Simulation summary

## F loss from SiF3I* to give SiF2I* and F* on Si-terminated C49-TiSi2(021) (a axis shortest, b axis longest)
rev-vdW-DF2 results
remark: not checked against measurements; a pose with a barely broken bond is lower
energy of reaction with all species adsorbed separately: -0.56 eV

## Cl-covered TaSi2(10-12) surface with Si termination (atomic Cl adlayer), slab area 1.53 × 10⁻¹⁴ cm² per cell
optB88-vdW//rev-vdW-DF2 results
remark: not checked against measurements; the surface itself rearranges
average formation energy per adsorbate with respect to Cl2 gas, 7.9 adsorbates/nm²: -2.01 eV
average formation energy per adsorbate with respect to Cl2 gas, 11.1 adsorbates/nm²: -1.80 eV

## anatase TiO2, H–H complex (H_i–H_i), charge +2, C2h symmetry, local vibrational mode: the highest of 4, shared by the defect's H and H
r²SCAN results
isotope shift of the harmonic frequency on replacing both H atoms of the defect with D: -974.8 1/cm
harmonic H/D frequency ratio with both H atoms of the defect replaced by D: 1.375
Δω_harm (¹⁶O → ¹⁸O at an O site 0.98 Å from the defect H): -11.9 1/cm

## the gas-phase dissociative ionization e⁻ + Pt(CO)2(NH3) → Pt(CO)2⁺ + NH3 + 2 e⁻
CCSD(T)//ωB97X-D3(BJ) results
remark: not checked against measurements
reaction threshold energy from thermochemistry at 0 K: 9.47 eV

## noncrystalline SiO2 surface with 4.1 OH per 100 Å², etch step (*O)Si(OH)3 + H2O(g) → *OH + Si(OH)4(g) (H2O breaking the last Si-O back bond; once the site has reacted with 2 H2O), initial d(Si-O) = 1.62, 1.63, 1.63, 1.63 Å at the reacting Si, 1.63 Å bond broken, cell area 1.45 nm²
HSE06-D3(BJ)//r2SCAN+rVV10 with a ωB97M-V cluster correction results
remark: not checked against measurements; one patch of a glass that a learned potential made; one site of one small amorphous model; the surface is metastable, as it has a lower form
binding energy of the reactant to the surface (negative if bound): -0.64 eV
energy of the separated products relative to the separated reactants: 0.80 eV
ΔE (separated reactants → adsorbed products): 0.03 eV
desorption energy of the gas-phase product: 0.77 eV

## RuOF* → RuO* + F* on Ru(0001) precovered with 23.6 B/nm², slab area 1.02 × 10⁻¹⁴ cm² per cell
RPBE//rev-vdW-DF2 results
remark: the layer has a lower arrangement that the search missed; the surface itself rearranges; the search may have missed a lower arrangement of the layer; only an estimate, as no saddle converged
ΔE_TS relative to the clean surface (gas-phase reference for both): -2.34 eV

## the aqueous cleavage of the Si-Si bond of Si(SiH3)(CH3)(OH)-SiH3 (a cluster model of silicon with carbon) by OH⁻, 3 further explicit waters, etchant at 1 mol/L, associative path
LC-ωPBE-D3(BJ)/SMD//B3LYP-D4 results
remark: this method missed its lab check; B3LYP-D4 and ωB97M-V disagree, so the saddle may be misplaced
free energy of activation ΔG_act (25 °C, max. rise from reactants or any prior minimum): 70.6 kJ/mol
log10 of the Eyring rate constant per bond (s⁻¹) at 25 °C and 1 M etchant: 0.4

## baddeleyite-type HfO2, Si–Sc complex (Si_Hf–Sc_Hf), q = -1, point group C1
HSE06 at r2SCAN's lattice results
average distance between the defect Si atom and 3 neighboring O atoms: 1.662 Å

## amorphous oxide of Ga and Zn in the atomic ratio 2:1, Ga atom (neighbours O at 1.79, 1.89, 1.89 and 1.89 Å; nearest metal Ga at 2.84 Å; 4.25 Å from the defect) at an O vacancy (charge +1; the missing O was bonded to 3 Ga; nearest metals Ga at 1.8 Å, Ga at 1.9 Å, Ga at 2.7 Å, Ga at 3.4 Å and Zn at 3.4 Å)
r²SCAN results
remark: a learned potential made the glass; this form is never the stable one in HSE06
s contribution to the local spin moment in the PAW sphere: 0.005 electrons
p-orbital spin population in the atom's PAW sphere: 0.004 electrons
spin-up minus spin-down d occupation in the atom's PAW sphere: 0.001 electrons

## hafnon (HfSiO4), H–B complex (H_i–B_Si), lowest-energy structure taken separately for each charge
HSE results
remark: the pair may not be bound; not checked against measurements
(0/-2) charge transition level above the VBM at -1.5% hydrostatic volume change: 5.830 eV
(0/-2) charge transition level above the VBM at +1.5% hydrostatic volume change: 5.705 eV
defect level E(0/-2) − E_v, (001) biaxial strain of -2%: 5.784 eV
defect level E(0/-2) − E_v, (001) biaxial strain of +2%: 5.739 eV
thermodynamic transition level (0/-2) relative to the valence band maximum, uniaxial stress along [100] giving -1% strain, energetically preferred orientation: 5.776 eV
thermodynamic transition level (0/-2) relative to the valence band maximum, uniaxial stress along [100] giving +1% strain, energetically preferred orientation: 5.765 eV

## underdense amorphous InGaZnO4 of density 5.24 g/cm³, In atom (bonded to 5 O; 3.80 Å from the defect) at an O vacancy holding one H (charge +1; as H on metal; the missing O was bonded to 2 In and 1 Ga; nearest metals Ga at 1.8 Å, In at 2.3 Å, In at 2.4 Å, Ga at 3.3 Å and In at 3.4 Å)
r²SCAN results
remark: not checked against measurements; a learned potential made the glass; without the cell's charged background, about 0.2 eV higher per unit of positive charge; with the core hole its sign may differ
initial-state In 1s core-level shift (CLS) from the mean In binding energy in the defect-free film: 0.13 eV
initial-state In 1s core-level shift (CLS) from the same atom's binding energy in the pristine structure: -0.21 eV

## gas-phase DEA channel AlCl3(thf) + e⁻ → Cl⁻ + AlCl2(thf), thf: tetrahydrofuran
PBE0-D3(BJ)//ωB97X-D3(BJ) results
remark: not checked against measurements
reaction threshold energy from thermochemistry at 0 K: 1.72 eV

## reactant complex of the gas-phase oxidative addition MoCp(CO)(NO) + HI → MoHCpI(CO)(NO), in the singlet electronic state
PW6B95-D3(BJ)//ωB97X-D3(BJ) (ωB97X-V for some structures) results
remark: not checked against measurements
enthalpy minus the summed enthalpies of the isolated reactants, all at 298 K: -96.9 kJ/mol

## fcc Ir(111)/Os2Al3-type Ru2Al3(110) interface, lower crystal first, 15:3 ratio of surface cells, max. strain 2.1%, 25° between close-packed directions of adjacent crystals
LAK + Landauer transport results
remark: the same calculation in r2SCAN missed its lab check on sharp joins of pure metals; an idealized interface
AR: 2.28 fΩ m²
1 − T̄ for electrons incident from the lower Ir (T̄ = mean transmission probability): 84.9 %
R̄ (incident from the upper Ru2Al3): 44.5 %
area-normalized Landauer conductance: 0.2833 ×10¹⁵ S/m²

## clean NiAl(110), C atom (bonded to 3 H and Al; one of 2 alike) of intact adsorbed AlMe3, surface coverage 1.08 nm⁻²
PBEsol ΔSCF on r2SCAN+rVV10 geometries results
remark: its lab check passed, but had no case like this
BE(C 1s) relative to the Fermi edge with single-line experimental calibration: 282.88 eV

## a-InGaZnO (In:Ga:Zn = 1:1:2), O atom (bonded to 4 Zn at 1.89 to 2.10 Å), pristine, quenched model 6
r²SCAN results
remark: such values missed their lab check; a learned potential made the glass
electric quadrupole coupling constant C_Q of the O-17 nucleus: -2.15 MHz
η_Q: 0.81

## Li adatom on monolayer 1H-MoS2 (free-standing, one S vacancy in the upper face) under 4% biaxial tension, relaxed adsorption geometry, approach from above
r2SCAN+rVV10 results
Q_B(Li): 0.91 e
atomic moment of lithium by Hirshfeld analysis: 0.02 μ_B
M_tot: 1 μ_B
d_min(Li–S): 2.55 Å
d_min(Li–Mo): 2.98 Å

## initially clean MgO(100) with 5.7 adsorbed HCl molecules per nm², periodic surface cell, 1.41 nm² in area
r2SCAN+rVV10 results
remark: a rebuilt layer, which a real surface needn't reach
mean net atomic charge (Bader) of added H with 1 O neighbors: 0.60 e
mean H-O bond distance for added H coordinated to 1 O: 0.972 Å

## gas-phase dissociative ionization e⁻ + ZrCpBr2 → ZrCpBr + Br⁺ + 2 e⁻
B2GP-PLYP-D3(BJ)//ωB97X-D3(BJ) results
remark: not checked against measurements
reaction threshold energy from thermochemistry at 0 K: 16.22 eV

## sublimation reaction 2 BeCl2(s) → Be2Cl4(g), chain structure, space group Ibam, 2 formula units per primitive cell
rev-vdW-DF2 results
remark: this method missed its lab check on differences between like compounds; this functional's sublimation energies depend on the pseudopotentials
energy of sublimation in the static-lattice approximation: 159.6 kJ/mol
ΔH_sub(298 K): 155.7 kJ/mol

## C14 Laves phase Os2Lu
TASK results
remark: not checked against measurements
total Fermi surface area, summed over both spins: 28.4 Å⁻²
Fermi velocity averaged over the Fermi surface: 3.75 ×10⁵ m/s
density of states at the Fermi level: 0.943 states/(eV atom)

## F/Si(100)-(2×1) (1 ML, one F per dimer atom), Cl atom (in CH3AlCl; bonded to Al) of reacted AlMe2Cl (split into CH3AlClF (with F from the slab, on F) and CH3 (on Si)), surface coverage 0.85 nm⁻²
r2SCAN+rVV10 results
remark: other products may be lower
d(Cl–Al): 2.14 Å
height above the topmost non-hydrogen atom of the adsorbate-free surface: 0.1 Å

## O interstitial in amorphous In-Ga-Zn-O (In:Ga:Zn = 3:2:1), at a site where it rests at charge 0 as a peroxide ion, with O bonded to In at 2.35 Å, In at 2.38 Å, In at 2.44 Å, and O bonded to In at 2.13 Å, In at 2.17 Å, In at 2.43 Å
HSE results
remark: a learned potential made the glass; not checked against measurements, and a related check on crystals missed; one site in one model
transition level ε(0/-2) measured from the VBM: 1.34 eV

## B_Si defect 4.5 Å beneath the Mo/Si-terminated tetragonal MoSi2(110) surface
r2SCAN+rVV10 on rescaled rev-vdW-DF2 geometries results
remark: the same calculation in rev-vdW-DF2 missed its lab check on pure metals
ΔE_sub (B from BH3(g) − 3/2 H2(g), Si to Si(s)): 0.77 eV